{"compound": "C1 Ge1 Mn3", "space_group": "I4/mcm, No. 140", "system": "(001) facet, top layer Mn2C, then MnGe", "method": "DFT (r2SCAN)", "workfunction [eV]": 4.34}
{"compound": "Br3 Cu3 P4 S3", "space_group": "Pnma, No. 62", "system": "copper vacancy (V_Cu), 8d: 0.18, 0.02, 0.47", "method": "r²SCAN with HSE06 band edges", "remark": "further charges may be stable", "(1-/0) charge transition level above the VBM [eV]": 0.03, "(1-/0) charge transition level below the CBM [eV]": 2.68}
{"compound": "cesium tin hydride CsSnH", "space_group": "P21/m, No. 11", "method": "hybrid DFT (HSE06)", "computed E_g (1L) [eV]": 0.84}
{"compound": "Bi0.5Lu1.5Ru2O7", "space_group": "Fd-3m, No. 227", "system": "disordered solid solution", "method": "DFT (r2SCAN)", "ΔH_mix [meV per atom]": 1.7, "mixing enthalpy interaction parameter [eV per shared site]": 0.049, "total spin moment per atom [μ_B/atom]": 0.00, "ρ [g cm⁻³]": 8.72, "relative volume deviation from Vegard's law [%]": 0.1}
{"compound": "rhombohedral lithium niobate", "space_group": "R3c, No. 161", "system": "aluminum on the lithium site (Al_Li)", "method": "DD-RSH-CAM", "remark": "further charges may be stable", "300 K emission peak width (FWHM) for capture of a VBM hole by the +1 charge state [eV]": 0.69}
{"compound": "WMoS4", "space_group": "Amm2", "system": "S on Mo's site", "method": "r²SCAN+rVV10 with HSE06 band edges", "0–0 transition energy for hole capture starting from charge state -1 [eV]": 0.81, "relaxation energy for hole capture in charge state -1 [eV]": 0.11, "⟨ħω⟩ (h⁺ capture, initial q = -1) [meV]": 18, "classical nonradiative hole-trapping barrier (defect charge -1 before capture) [eV]": 1.11, "PL band maximum ħω_max for radiative capture of a VBM hole in charge state -1 [eV]": 0.70, "300 K emission peak width (FWHM) for capture of a VBM hole by the -1 charge state [eV]": 0.18}
{"compound": "wurtzite GaN", "space_group": "P63mc", "system": "Cd on Ga's site next to Sc on Ga's site", "method": "DFT (r2SCAN)", "(1-/0) charge transition level above the VBM [eV]": 0.20}
{"compound": "Ba-Ir compound Ba3Ir", "space_group": "Cmmm, No. 65", "method": "r²SCAN+rVV10", "exfoliation energy normalised by in-plane area [meV/Å²]": 29.0, "E_exf [meV per atom]": 201, "exfoliation energy from a more stable stacking [meV/Å²]": 33.7, "monolayer DOS at E_F [per eV per atom]": 1.02, "monolayer work function [eV]": 2.41}
{"compound": "Sr2PdAuIn4", "space_group": "Amm2", "system": "(100) surface, ending in In over In and SrPd", "method": "DFT (r2SCAN)", "workfunction [eV]": 4.12}
{"compound": "LaBi3Te6", "space_group": "P21/m", "system": "Zr on La's site", "method": "hybrid DFT (HSE06)", "(0/1+) charge transition level above the VBM [eV]": 0.95, "(0/1+) charge transition level below the CBM [eV]": 0.18}
{"compound": "As1 F7 Pb1", "space_group": "P-1, No. 2", "system": "(011) facet, top layer PbF, then F, from the bulk band edges", "method": "r²SCAN+rVV10", "ionization energy [eV]": 8.34}
{"compound": "gallium titanium nitride GaTi8N4", "space_group": "I4/m, No. 87", "system": "(001) facet, top layer GaTi8N4, then GaTi8N4", "method": "DFT (r2SCAN)", "directionally averaged tensile surface stress [N/m]": 0.6}